{"compound": "yttrium sesquiselenide", "space_group": "C2/m", "method": "HSE06 with spin–orbit coupling", "undoped electrical conductivity over relaxation time along the best-conducting direction at 900 K [×10¹⁸ per Ω m s]": 7.8e-05, "undoped σ/τ along the second-best conducting axis at 900 K [×10¹⁸ per Ω m s]": 7.1e-05, "undoped conductivity-to-relaxation-time ratio in the third most conductive principal direction at 900 K [×10¹⁸ per Ω m s]": 6.5e-05}